Calculated properties

| Crystal | Symmetry | System | Functional | Remark | Result |
|---|---|---|---|---|---|
| Cd3Zn2SSe4 | R3m, #160 | - | MACE-MPA-0 (machine-learned potential) | - | mean atomic volume 26.7 Å3/atom |
| TiAgCuAl | F-43m, #216 | - | PET-OMat-S (machine-learned potential) | - | softest optical mode frequency at q = 0 (negative if unstable) 119.4 cm⁻¹ |
| Pt2Cu7 | P-31m, #162 | - | BLYP | doubtful: it includes the strain energy of another functional's geometry | ΔEf -0.02 eV atom⁻¹ |
| GaAlSTeSe | P1, #1 | under biaxial strain of -1% in the (100) plane | HSE06 hybrid DFT | - | calculated smallest direct gap 2.867 eV; median optical excitation energy 6.073 eV |
| Y2BiO2 | I4/mmm, #139 | uniaxial strain ∥ [100]: +3.6% | PBEsol+SOC | - | mean density of states in a window of roughly ±0.2 eV centred on EF 0.136 states/eV per atom |
| VMnIrNi | Pmmm, #47 | - | DFT (PBEsol) | doubtful | mean density of states in a window of roughly ±0.2 eV centred on EF 0.795 states/eV per atom; avg. Fermi velocity vF 3.279 10⁵ m/s; DOS spin polarization near EF 3.36 %; largest on-site spin moment 1.918 μ_B; magnetocrystalline anisotropy K per atom (K > 0 for an easy axis) -0.144 meV per atom; magnetocrystalline anisotropy energy density (positive for an easy axis) -1.916 MJ/m³ |
| MnAl4 | I4/m | - | PBEsol+SOC | - | mean density of states in a window of roughly ±0.2 eV centred on EF 0.516 states/eV per atom; largest on-site spin moment 1.436 μ_B; largest absolute orbital contribution to an atom's magnetic moment 0.017 μ_B |
| lithium hexafluorogermanate | P321, #150 | - | DFT-LDA | - | electron band mass 0.80 m_0 |